First-principles data

[PBEsol] Mg4SnSiO8 (I-4): calculated smallest direct gap = 2.845 eV